DFT results

## WS<sub>2</sub>F<sub>2</sub> (Cmcm)
r2SCAN+rVV10 results
density: 4.701 g/cm³
mean distance to the nearest neighbour: 1.968 Å
lattice constant c: 7.778 Å
mean distance from the S site to its first shell of neighbours: 2.116 Å

## Mg3Hg2S3Te2 (I-4m2)
HSE06 results
density: 4.959 g/cm³
mean distance to the nearest neighbour: 2.575 Å
lattice constant a: 4.325 Å
lattice constant c: 29.55 Å
mean distance from the Mg site to its 4 nearest neighbours: 2.579 Å

## LiAgSi2 (P-6m2)
PBEsol results
density: 2.374 g/cm³
mean distance to the nearest neighbour: 2.336 Å
lattice constant a: 4.501 Å
lattice constant c: 6.817 Å
mean distance from the Si site to its first shell of neighbours: 2.089 Å

## CdSeO4 (Cmcm)
r²SCAN results
density: 4.935 g/cm³
mean distance to the nearest neighbour: 1.744 Å
lattice constant a: 5.635 Å
lattice constant b: 8.442 Å
lattice constant c: 7.226 Å
mean distance from the Cd site to its 6 nearest neighbours: 2.303 Å

## Ce2CuRuSi2 (P-4m2)
PBEsol results
density: 7.510 g/cm³
mean distance to the nearest neighbour: 2.630 Å
lattice constant a: 4.055 Å
lattice constant c: 6.736 Å
mean distance from the Cu site to its 4 nearest neighbours: 2.436 Å

## La<sub>2</sub>AsSb (P4/mmm)
PBEsol results
density: 6.328 g/cm³
mean distance to the nearest neighbour: 3.145 Å

## Sc2GeS4 (Fd-3m)
r²SCAN results
density: 3.064 g/cm³
mean distance to the nearest neighbour: 2.550 Å
lattice constant a: 10.80 Å
mean distance from the S site to its 4 nearest neighbours: 2.578 Å

## YOs2 (Fd-3m)
PBEsol results
density: 14.78 g/cm³
mean distance to the nearest neighbour: 2.804 Å
lattice constant a: 7.500 Å
mean distance from the Y site to its 16 nearest neighbours: 3.144 Å

## orthorhombic indium vanadate, pressurized to 15 GPa
HSE06 results
density: 5.845 g/cm³
mean distance to the nearest neighbour: 1.766 Å
shortest distance from In to its first shell of neighbours: 2.078 Å
longest distance from In to its first shell of neighbours: 2.143 Å
change in volume: -20.15 %
experiment: InVO4 (phase not stated) at ambient pressure: density 4.61 g/cm³ (crystalline phase)

## C<sub>6</sub>H<sub>7</sub>ClO<sub>3</sub> (P1)
HSE06+D3 results
density: 1.672 g/cm³
mean distance to the nearest neighbour: 1.187 Å
lattice constant a: 5.484 Å
lattice constant b: 5.524 Å
lattice constant c: 6.112 Å
mean distance from the Cl site to its first shell of neighbours: 1.761 Å

## Ge<sub>5</sub>C (Fmmm)
r²SCAN results
density: 5.105 g/cm³
mean distance to the nearest neighbour: 2.201 Å
lattice constant a: 3.858 Å
lattice constant b: 9.354 Å
lattice constant c: 27.05 Å
mean distance from the Ge site to its first shell of neighbours: 2.369 Å

## Zr<sub>2</sub>Nb<sub>2</sub>CN<sub>3</sub> (Imm2)
PBEsol results
density: 7.467 g/cm³
mean distance to the nearest neighbour: 2.219 Å
lattice constant a: 3.078 Å
lattice constant b: 11.33 Å
lattice constant c: 5.384 Å
mean distance from the Nb site to its 6 nearest neighbours: 2.257 Å

## Zr<sub>3</sub>TiO<sub>8</sub> (P-43m), (001) biaxial strain, ε = +2.4%
HSE06 results
density: 5.573 g/cm³
mean distance to the nearest neighbour: 1.992 Å
shortest distance from Zr to its first shell of neighbours: 2.067 Å
longest distance from Zr to its first shell of neighbours: 2.429 Å
strain normal to the (001) plane: -1.586 %

## ZrSiGe2 (Pmm2)
r²SCAN results
density: 4.264 g/cm³
mean distance to the nearest neighbour: 2.504 Å
lattice constant a: 4.135 Å
lattice constant b: 4.197 Å
lattice constant c: 11.87 Å
mean distance from the Zr site to its 4 nearest neighbours: 2.655 Å

## HgAl<sub>8</sub> (I4/mmm)
r²SCAN results
density: 4.611 g/cm³
mean distance to the nearest neighbour: 2.799 Å
lattice constant a: 8.624 Å
lattice constant c: 4.033 Å
mean distance from the Hg site to its 12 nearest neighbours: 2.909 Å

## WCo7 (I4/mmm)
PBEsol results
density: 11.48 g/cm³
mean distance to the nearest neighbour: 2.437 Å
lattice constant a: 3.533 Å
lattice constant c: 13.81 Å
mean distance from the Co site to its 12 nearest neighbours: 2.476 Å